First-principles data

Crystal & Symmetry & Case & Functional & Result \\
\hline
Ag1 Au1 Mo16 & C2/m & uniaxial [100] strain of -1.6% & r2SCAN & maximum distance from Ag to its first-shell neighbors 3.237 angstrom; strain averaged over the two transverse directions 0.654 % \\
Ag1 Al6 Co1 Ru2 & Amm2 & - & r2SCAN & maximum distance from Ag to its first-shell neighbors 3.109 angstrom \\
Ag3 P11 & Cm & -1.5% equibiaxial strain in (001) & r2SCAN & maximum distance from Ag to its first-shell neighbors 2.587 angstrom; out-of-plane strain ε$_{⊥}$ for the (001) orientation 1.309 % \\
Ag4 Au1 Cu1 Sn4 & Pm & +0.5% equibiaxial strain in (100) & PBEsol & maximum distance from Ag to its first-shell neighbors 3.498 angstrom; out-of-plane strain ε$_{⊥}$ for the (100) orientation -0.794 % \\